DFT results

formula & case & theory & remark & result \\
\hline
the gas-phase dissociative ionization e⁻ + ZnEt(NiPr2) → ZnEt + NiPr2⁺ (rearranged) + 2 e⁻ & - & PBE0-D3(BJ)//ωB97X-D3(BJ) & not checked against measurements & 0 K thermochemical threshold energy 8.06 eV \\
gas-phase reaction Si(OiPr)4 + H2O → Si(OH)(OiPr)3 + iPrOH & - & transition-state theory on ωB97M(2)//PBE0-D3(BJ) & not checked against measurements; the barrier from the reactants' complex may be much higher & base-10 logarithm of the per-molecule reaction rate in s⁻¹ at 200 °C and p(co-reactant) = 100 Pa -9.2; base-10 logarithm of the per-molecule reaction rate in s⁻¹ at 300 °C and p(co-reactant) = 100 Pa -7.3; base-10 logarithm of the per-molecule reaction rate in s⁻¹ at 400 °C and p(co-reactant) = 100 Pa -5.9 \\
cyclo[CCHCHCHCH] adsorbed on Si-terminated C49-TiSi2(021) (axes a < c < b) & - & optB88-vdW//rev-vdW-DF2 & the same calculation in rev-vdW-DF2 missed its lab check & formation energy w.r.t. CH4(g) + H2(g) 5.53 eV \\
tBuNH2 adsorbed on amorphous SiO2 with 4.1 OH per nm² & non-dissociative adsorption, θ = 0.69 nm⁻² & r2SCAN+rVV10 & one small patch, and a learned potential made the glass; the surface is metastable, as it has a lower form; at best metastable, as a reacted form is lower in r2SCAN+rVV10 & shortest donor-H-to-acceptor distance in O-H···N hydrogen bonds from the surface 1.45 Å; largest C-N bond length change, adsorbed minus free molecule 0.018 Å \\
OH-terminated amorphous HfO2 (6.7 OH nm⁻²) & reaction [C4H4N]* + HfCl4 → Cl* + [C4H4N]HfCl3 at a full inhibitor layer of pyrrole (bound by pyrrole + OH* → C4H4N* + H2O; 3.3 per nm²), less one molecule per cell,, supercell area 1.19 nm², p_gas = 10 Pa & transition-state theory on optB88-vdW//r2SCAN+rVV10 & not checked against measurements; from a constrained structure, not a true saddle; one patch of a glass that a learned potential made; the products lie above the transition state; with estimated vibrations & Arrhenius parameter Ea for the rate constant from the adsorbed state at 250 °C 1.33 eV; log10 of the first-order rate constant for reaction of the adsorbed species, in s⁻¹, at 250 °C 0.3; base-10 logarithm of the reactive sticking coefficient, 250 °C 0.0 \\
cyclo[CCCHCHCH](a) → cyclo[CCCCHCH](a) + H(a) step on a RuAl(100) slab with Al termination & - & harmonic transition-state theory on r2SCAN+rVV10//rev-vdW-DF2 & the same calculation in rev-vdW-DF2 missed its lab check on barriers & log10 of the forward rate constant in s⁻¹ at 200 °C -9.2; log10 of the forward rate constant in s⁻¹ at 300 °C -5.2; log10 of the forward rate constant in s⁻¹ at 400 °C -2.4; log10 of the backward rate constant in site⁻¹ s⁻¹ at 300 °C and unit coverages 7.8 \\
In2O3 in the amorphous state & In atom (bonded to 6 O at 2.06 to 2.37 Å), pristine structure from quench run 2 & r2SCAN & such values missed their lab check, which had only other elements; a learned potential made the glass & indium-115 quadrupolar coupling C_Q 202 MHz; asymmetry parameter of the nuclear quadrupole interaction 0.66 \\
gas-phase reaction GaMeCl2 → GaMeCl + Cl & - & PBE0-D3(BJ) & not checked against measurements & bond dissociation enthalpy at 298 K 420.9 kJ mol⁻¹; ΔS of reaction at T = 298 K and p = 1 bar 133 J/(mol K) \\
amorphous In-Ga oxide (In:Ga = 3:1) & O atom (bonded to 2 In and 1 Ga; 2.73 Å from the defect) at an O vacancy holding one H (charge -1; as H on metal; the missing O was bonded to 2 In and 2 Ga; nearest metals Ga at 2.0 Å, In at 2.2 Å, In at 2.4 Å, Ga at 2.5 Å and Ga at 3.3 Å) & HSE06 on r2SCAN geometries & such values missed their lab check; a learned potential made the glass; it may ionize in a larger cell; metals trap two of the electrons, and in HSE06 such forms are almost never as stable as charge +1; includes a lasting rearrangement of the glass & ¹⁷O QCC (C_Q) 5.06 MHz \\
gas-phase reaction SiH3Me + H2O → SiH2Me(OH) + H2 & - & ωB97M(2)//PBE0-D3(BJ) & not checked against measurements; the barrier from the reactants' complex may be much higher & ΔH^‡ at 298 K for one step, referenced to isolated reactants 156.0 kJ mol⁻¹ \\
Na_W in free-standing monolayer 2H-WSe2 & - & HSE06 & not checked against measurements & neutral formation energy from bcc Na and bcc W 4.58 eV \\
CHCHCHC(C)CH* → CHCHCH* + CHCC* on Ni-terminated δ-Ni2Si(100) (lattice parameters b < a < c) & - & optB88-vdW//rev-vdW-DF2 & the same calculation in rev-vdW-DF2 missed its lab check & intrinsic activation energy of the surface step, from the adsorbed reactant 1.64 eV \\
gas-phase formation of Hf(C2H5)Cl3 and Al(C2H5)2Cl from HfCl4 and Al(C2H5)3 via ligand exchange & - & PBE0-D3(BJ)//ωB97X-D3(BJ) & not checked against measurements; a lower saddle may exist & relative enthalpy ΔH of the singlet TS in step 2 of 2 at 298 K (separated reactants as zero) -18.3 kJ mol⁻¹ \\
wurtzite AlN co-doped with Be (12.5% of cation sites) and Sn (12.5% of cation sites) & zero stress, one Al36Be6Sn6N48 special quasirandom structure (SQS) & HSE06 & this method missed its lab check & computed VBM–CBM gap (counting any defect levels) 3.5 eV \\
amorphous oxide of In and Ga in the atomic ratio 1:2 & O atom (bonded to 1 In and 2 Ga; 2.34 Å from the defect) at interstitial H (charge -1; as H on metal; nearest metals In at 1.8 Å, Ga at 1.9 Å, Ga at 3.2 Å, In at 3.3 Å and Ga at 3.7 Å) & r2SCAN & such values missed their lab check; a learned potential made the glass; usually not the lowest form at this charge; the sign means little, as η is near 1 & ¹⁷O QCC (C_Q) 4.82 MHz; asymmetry parameter of the nuclear quadrupole interaction 0.98 \\
gas-phase CH2F2 fragmenting into CH2F and atomic fluorine & - & r2SCAN-D4//ωB97X-D3(BJ) & not checked against measurements & dissociation energy at 0 K 4.93 eV \\
single substitutional Pt impurity in the surface plane of Ti(0001) & - & rev-vdW-DF2 & this method missed its lab check on pure metals; magnetic, but relaxed without spin & E_f(Pt_Ti) with respect to solid Pt and Ti -2.09 eV; seg. energy (ref. like site at depth 4.5 Å, negative favors this site) -0.22 eV \\
o-Hf0.5Zr0.5O2(100) on a-SiO2 & O atom (bonded to 1 Si at 1.69 Å, 1 Zr at 2.09 Å and 1 Hf at 2.10 Å; 0.1 Å into the orthorhombic Hf0.5Zr0.5O2 from the interface) in a stack & HSE06 ΔSCF & atoms' shifts narrowly missed their lab check; one small model of the interface; the alloy is an ordered stand-in & O 1s binding energy minus its mean value inside the orthorhombic Hf0.5Zr0.5O2 0.73 eV \\
interstitial O2 molecule in a-InZnO with In:Zn = 1:5 & at a site beside a void where it rests at charge 0 as a triplet O2 molecule, with O bonded to Zn at 2.27 Å, and O bonded to Zn at 2.34 Å, Zn at 2.50 Å & r2SCAN & a learned potential made the glass; not checked against measurements, and a related check on crystals missed; one site in one model; in a larger cell the conduction band may take its electrons & transition level (2-/0) below Ec 0.43 eV; double acceptor level (2-/-) below Ec 0.02 eV \\
amorphous oxide of In and Zn in the atomic ratio 1:3 & O atom (bonded to 1 In and 3 Zn; 3.83 Å from the defect) at an O vacancy (charge +2; the missing O was bonded to 1 In and 3 Zn; nearest metals Zn at 2.0 Å, Zn at 2.3 Å, In at 2.6 Å, Zn at 2.7 Å and Zn at 3.3 Å) & LAK on r2SCAN geometries & such values missed their lab check; a learned potential made the glass & ¹⁷O QCC (C_Q) -1.02 MHz \\
alpha-Ga2O3 & point defect Gd_Ga & r2SCAN with HSE06 band edges + a polaron self-interaction correction & such peaks were too low in GaN & luminescence band maximum for radiative capture of an electron by the defect with charge +1 2.46 eV \\
acid dissociation [FeF(H2O)5]²⁺ ⇌ [FeF(OH)(H2O)4]⁺ + H⁺ in water & - & PBE0-D3(BJ)/SMD//B3LYP-D4 with no outer waters and a literature proton hydration energy & the same calculation in ωB97M-V/SMD missed its lab check; the method's mean absolute error on like measurements is 4.1 log units & negative base-10 logarithm of the acid dissociation constant at 25 °C -1.7 \\
defective monoclinic Hf0.75Zr0.25O2 (P21/c) containing non-charge-compensated O vacancies, 4.69% of O sites & zero stress, one Hf24Zr8O61 special quasirandom structure (SQS) & HSE06 on r2SCAN+rVV10 geometries & not checked against measurements & computed VBM–CBM gap (counting any defect levels) 1.6 eV \\
gaseous FeF2(CO)2 & name: dicarbonyldifluoroiron & ωB97X-D3(BJ) & - & ZPE 0.472 eV; lowest harmonic vibrational wavenumber 40 cm-1; highest harmonic vibrational frequency 2282 cm-1 \\
reaction [NbF5(OH)]⁻ + HF ⇌ [NbF6]⁻ + H2O in aqueous solution & - & PBE0-D3(BJ)/SMD//B3LYP-D4 with no outer waters & not checked against measurements, and ωB97M-V/SMD's mean absolute error on binding constants is 8.1 log units & log Keq at 25 °C 6.7 \\
*Al(CH3)F → *Al(CH3) + *F over Mo(110) & - & optB88-vdW//rev-vdW-DF2 & this method puts whole depositions too far uphill & reaction energy with each species adsorbed separately 0.17 eV \\
dissociative electron attachment to gas-phase B(SiH3)Cl2 yielding B(SiH3)Cl⁻ + Cl & - & r2SCAN-D4//ωB97X-D3(BJ) & not checked against measurements; a ground state's spin is unsure & 0 K thermochemical threshold energy 3.89 eV \\
reaction N2H2(g) → 2 NH(g) & parent molecule: diazene & r2SCAN-D4//ωB97X-D3(BJ) & not checked against measurements & dissociation energy at 0 K 4.91 eV \\
dissociation of adsorbed AlClI2 into adsorbed AlClI and I on the Al/Sc-terminated Al3Sc(111) surface & - & r2SCAN+rVV10//rev-vdW-DF2 & this method puts whole depositions too far uphill & reaction energy with each species adsorbed separately -0.18 eV \\
GaN & point defect Rh_Ga, overall spin moment 0 μB when the defect charge is +2, 1 μB when it is +1 & HISS & such values missed their lab check & emission FWHM at 0 K for electron capture in charge state +2 0.49 eV \\
product complex for the gas-phase abstraction reaction Nb(CH3)3Cl2 + SiH3 → Nb(CH3)3Cl + SiH3Cl & doublet state & ωB97X-D3(BJ) & - & Nb–Cl separation for the bond that undergoes scission in the reaction 2.65 Å; niobium-chlorine bond order from Mayer analysis for the bond that the reaction breaks 0.39; Si–Cl distance (bond formed in the reaction) 2.13 Å; Mayer bond order (MBO) of the Si–Cl bond created during the reaction 0.91 \\
gas-phase AlCl(NCO) fragmenting into Al(NCO) and atomic chlorine & - & CCSD(T)//ωB97X-D3(BJ) & not checked against measurements & dissociation energy at 0 K 3.01 eV \\